Q: What does r2SCAN meta-GGA give for orthorhombic ScAuGaAl (Pmmm, #47)?
A: The bare intraband plasma frequency ħω_p is 6.09 eV, the smallest eigenvalue of the unscreened plasma frequency tensor is 5.94 eV, the energy of the lowest-lying plasmon is 14.74 eV, the localised surface plasmon Q factor (−ε1/ε2) for 633 nm light is 0.22, the αs (opaque sample) is 37 % and the fraction of daylight transmitted by a 10-nm-thick film is 22 %.

Task: estimate the r2SCAN meta-GGA result for SrRu2BP (I4mm).
Answer: bare intraband plasma frequency ħω_p 2.62 eV, smallest eigenvalue of the unscreened plasma frequency tensor 1.56 eV, energy of the lowest-lying plasmon 16.36 eV, αs (opaque sample) 56 %, fraction of daylight transmitted by a 10-nm-thick film 35 % and hyperbolic bandwidth 0.00 eV

Task: estimate the r2SCAN meta-GGA result for tetragonal LaNiPdP2 (P4/nmm, #129).
Answer: bare intraband plasma frequency ħω_p 3.54 eV, smallest eigenvalue of the unscreened plasma frequency tensor 2.70 eV, energy of the lowest-lying plasmon 16.30 eV, αs (opaque sample) 48 %, fraction of daylight transmitted by a 10-nm-thick film 33 % and hyperbolic bandwidth 0.00 eV

Task: estimate the r²SCAN+rVV10 result for monoclinic Y6GeAs2Te3 (C2/m, #12).
Answer: bare intraband plasma frequency ħω_p 3.73 eV, smallest eigenvalue of the unscreened plasma frequency tensor 3.13 eV, energy of the lowest-lying plasmon 15.93 eV, αs (opaque sample) 63 %, fraction of daylight transmitted by a 10-nm-thick film 49 % and hyperbolic bandwidth 0.17 eV

Task: estimate the r2SCAN meta-GGA result for hexagonal Sc4C2BiS (P-6m2, #187).
Answer: bare intraband plasma frequency ħω_p 3.35 eV, smallest eigenvalue of the unscreened plasma frequency tensor 0.89 eV, energy of the lowest-lying plasmon 14.28 eV, αs (opaque sample) 54 %, fraction of daylight transmitted by a 10-nm-thick film 35 % and hyperbolic bandwidth 0.00 eV

Q: What does r2SCAN meta-GGA give for Zr5Au4In (P4/mmm)?
A: The bare intraband plasma frequency ħω_p is 5.20 eV, the smallest eigenvalue of the unscreened plasma frequency tensor is 4.08 eV, the energy of the lowest-lying plasmon is 13.08 eV, the localised surface plasmon Q factor (−ε1/ε2) for 633 nm light is 0.37, the αs (opaque sample) is 38 % and the fraction of daylight transmitted by a 10-nm-thick film is 37 %.

Q: What does r2SCAN meta-GGA give for tetragonal ScRh3Al2 (P4/mmm, #123)?
A: The bare intraband plasma frequency ħω_p is 3.70 eV, the smallest eigenvalue of the unscreened plasma frequency tensor is 3.19 eV, the energy of the lowest-lying plasmon is 16.96 eV, the αs (opaque sample) is 46 %, the fraction of daylight transmitted by a 10-nm-thick film is 32 % and the hyperbolic bandwidth is 0.00 eV.

Task: estimate the r2SCAN meta-GGA result for cubic Sc4IrAl12 (Im-3m, #229).
Answer: bare intraband plasma frequency ħω_p 3.42 eV, energy of the lowest-lying plasmon 15.86 eV, αs (opaque sample) 39 %, fraction of daylight transmitted by a 10-nm-thick film 17 % and absorptive part ε2 of the interband dielectric function averaged from 800 to 2500 nm 45